Computed values

At the r2SCAN+rVV10 level, the (10-10) surface of GaN, capped with one OH per top-layer Ga and one H per top-layer N, after uptake of 4.1 HCl per nm² (surface area of 0.99 nm² per cell) (remark: a rebuilt layer, which a real surface needn't reach; from a provisional projection) shows a mean H-N ICOHP (added H bonded to 1 N) of -9.35 eV and a mean H-N bond order ICOBI (added H bonded to 1 N) of 0.82.